DFT results

Calculations on CaY2Zn2 [#63] with r2SCAN yield a distance between the nearest yttrium and zinc atoms of 2.99 angstrom and a distance between the nearest calcium and zinc atoms of 3.18 angstrom.

With r2SCAN, we obtain for ZrCrSi [I4/mmm] an average volume of zirconium atoms by Bader partitioning of 15.2 Å3, an average volume of chromium atoms by Bader partitioning of 12.9 Å3 and an average volume of silicon atoms by Bader partitioning of 21.5 Å3.